Calculated properties

At the HSE06 level, scandium and tantalum co-doped tetragonal-phase ZrO2 (P42/nmc), at 3.12% and 3.12% of cation sites, respectively (fully relaxed, single Zr30ScTaO64 SQS) (remark: not checked against measurements) shows a shortest edge of the pseudocubic cell of 5.070 Å, a middle edge of the pseudocubic cell of 5.071 Å and a longest edge of the pseudocubic cell of 5.202 Å. According to r2SCAN, ZrO2:Ba,Nb (3.12 and 6.25 cat%, respectively) in the monoclinic P21/c phase (fully relaxed, single Zr29Nb2BaO64 SQS) (remark: not checked against measurements) has a shortest edge of the pseudocubic cell of 5.166 Å, a middle edge of the pseudocubic cell of 5.242 Å and a longest edge of the pseudocubic cell of 5.327 Å. At the PBEsol level, tetragonal (P42/nmc) ZrO2 with N on 3.12% of the anion sites and compensating vacancies on 1.56% of the O sites (clamped to the polar phase's (111) plane at -2% biaxial strain, in its own lowest orientation, Zr32O61N2 cell) (remark: not checked against measurements; the tetragonal cell is distorted, and is tetragonal only on average) shows a shortest edge of the pseudocubic cell of 5.069 Å, a middle edge of the pseudocubic cell of 5.070 Å and a longest edge of the pseudocubic cell of 5.153 Å. According to PBEsol, Ti-substituted ZrO2 (monoclinic, P21/c) with a Ti cation fraction of 37.5% (fully relaxed, single Zr20Ti12O64 SQS) (remark: not checked against measurements) has a shortest edge of the pseudocubic cell of 5.007 Å, a middle edge of the pseudocubic cell of 5.088 Å and a longest edge of the pseudocubic cell of 5.225 Å.